Computed values

Q: What does DFT-r2SCAN give for a complex of Zn incorporated on the Al sublattice and H at an interstitial site in AlN (charge 0, C3v symmetry, atom: the defect's H, with 1 N and 1 Zn as neighbours)?
A: The N–H–Zn bond angle is 180 °.